Simulation summary

We ran r2SCAN on In4PN2Sb (Pm) and found that its V/N is 21.7 Å^3/atom. We ran PBEsol on BaSeI (Immm) and found that its V/N is 39.2 Å^3/atom. When YNi₂B₂ (C2/c) is calculated with HSE06 (remark: doubtful: it includes the strain energy of another functional's geometry), the ΔHf is -0.56 eV/atom. When NbTi₂Mo₅ (I4/mmm) (with the lattice vectors of NbW₂Mo₅) is calculated with PBEsol, the density of electronic states g(E) within roughly 0.2 eV on either side of the Fermi level is 1.030 states/eV per atom.